{"formula": "zinc-blende InP", "sg": "F-43m", "case": "Cd on In's site next to Sn on In's site", "xc": "hybrid DFT (HSE06)", "spin magnetic moment in the 0 charge state [μ_B]": 0}
{"formula": "antifluorite sodium telluride (331)", "case": "Na-terminated, with Te beneath", "xc": "r²SCAN+rVV10", "energy of occupied surface states above the valence band maximum [eV]": 0.14, "direction-averaged surface stress (tensile positive) [N/m]": 0.1}
{"formula": "2H-tungsten diselenide", "case": "O incorporated on the Se sublattice next to the Se vacancy (O_Se–V_Se)", "xc": "DFT (r2SCAN)", "(0/-) charge transition level above the VBM [eV]": 0.96}
{"formula": "Ruddlesden-Popper strontium orthostannate", "sg": "I4/mmm", "case": "Li incorporated on the Sr sublattice (Li_Sr), in the growth environment that most promotes this defect", "xc": "r²SCAN with HSE06 band edges", "formation energy (EF = Eg/2) [eV]": 1.08}
{"formula": "Nd₃CuSnS₇ (0001)", "sg": "P6₃", "case": "terminated by a half layer of S, with S beneath, from the bulk band edges", "xc": "hybrid DFT (HSE06)", "remark": "4f levels left out", "electron affinity (EA) [eV]": 3.31}
{"formula": "Ga8As7P", "sg": "F-43m", "case": "interstitial H", "xc": "hybrid DFT (HSE06)", "(+/-) charge transition level above the VBM [eV]": 1.02, "(+/-) charge transition level below the CBM [eV]": 0.47}
{"formula": "Cu₂CdGeTeSe₃", "sg": "Cm", "case": "F incorporated on the Te sublattice (F_Te), in the growth environment that most promotes this defect", "xc": "r²SCAN+rVV10 with HSE06 band edges", "energy of formation for net charge +1 with the electron chemical potential at the VBM [eV]": 0.99, "energy of formation for net charge -1 with the electron chemical potential at the VBM [eV]": 2.14}
{"formula": "FeCoP (100)", "sg": "Pnma", "case": "Fe-terminated, with Co beneath", "xc": "DFT (r2SCAN)", "surface energy [J m⁻²]": 1.91}
{"formula": "ThSi2-type yttrium disilicide", "sg": "I4₁/amd", "case": "isolated Ba solute atom", "xc": "DFT (r2SCAN)", "remark": "it replaces Y", "enthalpy of solution at saturation [eV]": 0.74, "ΔV on adding the solute [Å³ per solute atom]": 15.5}
{"formula": "zinc disulfide (110)", "sg": "Pa3̄", "case": "S-terminated, with Zn (out of Zn₂S₂) and S beneath, from the bulk band edges", "xc": "DFT (r2SCAN)", "ionization potential [eV]": 5.59}
{"formula": "monoclinic hafnium oxide", "sg": "P2₁/c", "case": "hafnium–oxygen divacancy (V_Hf–V_O)", "xc": "DFT (r2SCAN)", "metastable (-/2-) charge transition level above the VBM [eV]": 0.73}
{"formula": "monoclinic zirconia", "case": "Mg incorporated on the Zr sublattice next to Ta incorporated on the Zr sublattice (Mg_Zr–Ta_Zr)", "xc": "hybrid DFT (HSE06)", "metastable (0/-) charge transition level above the VBM [eV]": 0.85, "metastable (0/-) charge transition level below the CBM [eV]": 4.36}
{"formula": "rhombohedral lanthanum aluminate", "case": "In diffusing interstitially, q = +3", "xc": "hybrid DFT (HSE06)", "remark": "The lowest form distorts the whole of the smaller supercell, so paths through it had only the larger one's lighter search", "3D migration energy barrier Em [eV]": 1.29}
{"formula": "Ga₄SnS₇", "sg": "Pc", "case": "native S interstitial (Sᵢ), in the growth environment that most promotes this defect", "xc": "r²SCAN with HSE06 band edges", "remark": "further charges may be stable", "formation energy (EF = Eg/2) [eV]": 1.70}
{"formula": "ferrous chloride", "sg": "C2/m", "xc": "r²SCAN+U+rVV10", "NN Fe–Cl separation [angstrom]": 2.48}
{"formula": "CaMg3SiN4", "sg": "I41/a", "case": "Mn on Mg's site, site 16f at 0.02 0.09 0.06", "xc": "r²SCAN with HSE06 band edges", "number of singly occupied orbitals in the +3 charge state": 2, "number of singly occupied orbitals in the +2 charge state": 3, "number of singly occupied orbitals in the +1 charge state": 4, "number of singly occupied orbitals in the 0 charge state": 5, "number of singly occupied orbitals in the -1 charge state": 4}
{"formula": "Sc2C", "sg": "P-3m1", "case": "(01-13) surface, ending in Sc over C", "xc": "DFT (r2SCAN)", "direction-averaged surface stress (tensile positive) [N/m]": 0.9}
{"formula": "Ba₂CuTeO₆ (010)", "sg": "P1̄", "case": "Ba-terminated, with O beneath", "xc": "DFT (r2SCAN)", "outward shift δz of outer Ba atoms with respect to mid-slab [angstrom]": -0.41}
{"formula": "MgZnSe₂", "sg": "P4̄m2", "case": "Mg vacancy diffusion, ion charge: 2, path: the easiest", "xc": "HSE06 on a learned potential's paths", "E_mig [eV]": 0.72}
{"formula": "TiTaSe₄", "sg": "P2/m", "xc": "r²SCAN+rVV10", "exfoliation energy [meV/Å²]": 22.7, "E_exfol/atom [meV per atom]": 81, "monolayer DOS at EF [per eV per atom]": 0.37, "Φ_monolayer [eV]": 5.07, "monolayer thickness excluding van der Waals radii [angstrom]": 3.18}
{"formula": "DyTiGe", "sg": "P4/nmm", "case": "isolated P solute atom", "xc": "DFT (r2SCAN)", "remark": "it replaces Ge; with a chemical potential of -2.39 eV for the replaced atom", "enthalpy of solution from the pure element [eV]": -3.62}
{"formula": "zinc-blende gallium phosphide", "sg": "F4̄3m", "case": "O incorporated on the P sublattice next to Si incorporated on the Ga sublattice (O_P–Si_Ga)", "xc": "hybrid DFT (HSE06)", "metastable (2+/+) charge transition level above the VBM [eV]": 1.12, "metastable (2+/+) charge transition level below the CBM [eV]": 1.12, "metastable (+/0) charge transition level above the VBM [eV]": 0.71, "metastable (+/0) charge transition level below the CBM [eV]": 1.53}
{"formula": "Sr₃GeO₅", "sg": "P4/ncc", "case": "Al incorporated on the Ge sublattice (Al_Ge)", "xc": "r²SCAN with HSE06 band edges", "remark": "further charges may be stable", "zero-phonon energy for electron capture at a centre of charge 0 [eV]": 3.55, "E_rel (e⁻ capture at q = 0) [eV]": 1.02, "average phonon energy for electron capture in charge state 0 [meV]": 38, "lower-bound Huang-Rhys factor for capture of an electron by the defect with charge 0": 27.3, "classical NMP barrier (e⁻ capture, initial charge state 0) [eV]": 1.56, "luminescence peak if a centre of charge 0 captures an electron radiatively [eV]": 2.53}
{"formula": "Cu2InAlSe4", "sg": "I-42m", "case": "Co on Cu's site, in the growth that favours it most", "xc": "r²SCAN with HSE06 band edges", "remark": "further charges may be stable", "formation energy (EF = Eg/2) [eV]": 0.09}